DFT results

Within RPBE//rev-vdW-DF2, the reaction CH2CHCCH2* → CH2CCHCH* + H* on Rh(111) (remark: not checked against measurements) is found to have a ΔE_rxn (species adsorbed separately) of 0.04 eV.